Within GGA-PBEsol, calcite CaCO3 (space group R-3c) (+3% uniaxial strain along [0001]) is found to have a mean transverse strain of -0.793 %.

Within HSE06@PBE, Zn2SSe (space group P3m1) (-0.8% biaxial strain in the (0001) plane) is found to have a calculated smallest direct gap of 2.644 eV.